1. Ge2K2O7Zr (space group C2/c), Ge_Zr center: r2SCAN with HSE06 band edges (remark: further charges may be stable) ε(+/0) − Ev 1.50 eV, Ec − ε(+/0) 4.44 eV
2. bixbyite diindium trioxide (space group Ia-3), P_i center: HSE06 ε(2+/+) − Ev 2.50 eV, Ec − ε(2+/+) 0.10 eV, ε(+/0) − Ev 2.57 eV, Ec − ε(+/0) 0.03 eV
3. Ce2InPt2(201) (space group P4/mbm), half a layer of In termination above Ce: r²SCAN vacuum work function 3.05 eV
4. NSi3Zr5(0001) (space group P6_3/mcm), half a layer of Zr2N termination above Zr3Si3: r²SCAN outward displacement of the outermost Zr atoms relative to the slab centre -0.01 Å, outward displacement of the outermost N atoms relative to the slab centre -0.39 Å
5. BaSc2Te4 (space group Pnma), Mg_Sc center, 4c site (0.06, 0.25, 0.39), most favorable growth conditions for this defect: r2SCAN+rVV10 with HSE06 band edges defect formation energy at mid-gap 0.03 eV
6. Cd4SSe2Te(001) (space group I-42m), half a layer of Cd termination above 2 Se, from the bulk band edges: HSE06 ionization energy 5.87 eV
7. β-NaFeO2-type magnesium silicon nitride, Si_N center, 4a (0.11, 0.16, 0.42): r2SCAN with HSE06 band edges (remark: further charges may be stable) number of unpaired electrons (q = +3) 0.00, number of unpaired electrons (q = +2) 1, number of unpaired electrons (q = +1) 0.00, number of unpaired electrons (q = 0) 1, number of unpaired electrons (q = -1) 0.00
8. clathrate-I Na4Si23(100), Na3Si6 termination above 2 Si and, on the other side, 2 Si termination above 4 Si: r²SCAN γ_avg 0.85 J/m2, average isotropic surface stress (positive = tensile) -0.2 N/m
9. Nb2O9Sr4 (space group P6_3/m), F_O center, Wyckoff site 6h, x = 0.45, y = 0.04, z = 0.25: r2SCAN with HSE06 band edges PL band width W(300 K) for hole capture by the 0 state 0.74 eV
10. Bi2Rh (space group C2/m): r2SCAN+rVV10 lattice strain on going from bulk to free-standing monolayer 0.0 %, layer-to-layer distance in the crystal 6.19 Å, closest interlayer contact distance 3.63 Å
11. P10Zn7 (space group Fdd2), V_P center, Wyckoff position 16b at (0.04, 0.44, 0.86): r2SCAN with HSE06 band edges (remark: further charges may be stable) zero-phonon line energy E_ZPL for capture of an electron by the defect with charge +1 1.06 eV, reorganization energy for electron capture by the q = +1 defect 0.71 eV, avg. phonon energy (e⁻ capture at q = +1) 18 meV, S (Huang–Rhys, lower bound) for e⁻ capture at q = +1 39.7, classical CC-diagram barrier to nonradiative electron trapping by a defect of charge +1 0.04 eV
12. O6ScY3 (space group Cmc2_1), V_Y center, Wyckoff site 8b, x = 0.2, y = 0.39, z = 0.05, growth conditions minimizing the defect formation energy: r2SCAN with HSE06 band edges formation energy (charge -3, Fermi level at VBM) 10.11 eV
13. Cd2Hg2Te5Zn (space group I-4m2): r2SCAN+rVV10 mean atomic volume 33.3 Å3/atom
14. Ca4Nb2O9 (space group P21/c), W on Nb's site, site 4e at 0.33 0.51 0.16: r2SCAN with HSE06 band edges number of unpaired electrons (q = +1) 0.00, number of unpaired electrons (q = 0) 1, number of unpaired electrons (q = -1) 2, number of unpaired electrons (q = -2) 3
15. Si5O(PO4)6 (silicon oxide phosphate) (space group R-3), O_i center: r2SCAN with HSE06 band edges (remark: further charges may be stable) ε(0/-) − Ev 2.85 eV, Ec − ε(0/-) 5.00 eV, ε(-/2-) − Ev 4.31 eV, Ec − ε(-/2-) 3.53 eV
16. GaAs (gallium monoarsenide), silicon hopping between interstitial positions, neutral charge state: r²SCAN activation energy for 3D migration 0.75 eV